Simulation summary

Formula; Space group; System; Functional; Result; measured
NaPt3Si2; Imm2; -; r2SCAN; "equilibrium crystal shape (ECS) elongation 1.11; flatness of the crystal's equilibrium form 1.03; largest {hkl} Wulff area fraction 23 %; area-averaged γ of the equilibrium crystal shape (ECS) 1.16 J m⁻²; E_f of a 5 nm nanoparticle -0.575 eV atom⁻¹; degree of sphericity of the equilibrium crystal habit 0.94"; -
CNGS (CNGS); -; -; HSE06; static dielectric constant 26.6; static permittivity = 17.5 (langasite type, single crystal, along a, 298 K)
Na2O4Pd3; Immm; -; DD-r2SCANH with spin-orbit coupling; DD-r2SCANH minimum direct gap minus fundamental gap 0.00 eV; -
CoFe7; Im-3m; (110) face, slab: large; RPBE; DFT (RPBE) adsorption energy for S* -2.17 eV; -